Computed values

Crystal  Symmetry  Case  Functional  Result  experimental value
AgInTe2 (silver indium ditelluride)  I-42m, No. 121  under biaxial strain of -0.5% in the (110) plane  r2SCAN  a 6.348 Å; c-axis lattice parameter 13.80 Å; density ρ 5.707 g/cm³; ⟨dNN⟩ 2.682 Å; smallest first-neighbour distance of indium 2.854 Å; distance from In to its farthest first-shell neighbor 2.859 Å  unstrained AgInTe2 (chalcopyrite, I-42d): density 6.12 g/cm³ (X-ray)
SrCaAl2Si2O8F2  C2  -1.5% biaxial strain in the (010) plane  PBE0  calculated Eg (direct) 8.043 eV  -